First-principles data

Compound  Space group  Case  Theory  Strain energy per atom [meV/atom]  Mean biaxial stress (tension positive) [GPa]
In2PbBr2I2  C2/m  +1.6% biaxial strain in the (100) plane  GGA-PBEsol  1.588  0.425